With B2GP-PLYP-D3(BJ)//ωB97X-D3(BJ), we obtain for gaseous MoF2(OH) (name: difluoro(hydroxo)molybdenum) (remark: not checked against measurements; spin-contaminated) a vertical electron affinity EA_v of 0.81 eV.

Calculations on SiHCl3 on δ-Ni2Si(100), Ni-terminated, in the b < a < c axis setting with detailed balance with unit sticking on optB88-vdW//rev-vdW-DF2 (remark: the same calculation in rev-vdW-DF2 missed its lab check on binding energies; some starts fell apart, so it may be short-lived) yield a base-10 logarithm of the desorption rate constant in s⁻¹ at 200 °C of 0.9, a base-10 logarithm of the desorption rate constant in s⁻¹ at 300 °C of 3.6 and a base-10 logarithm of the desorption rate constant in s⁻¹ at 400 °C of 5.4.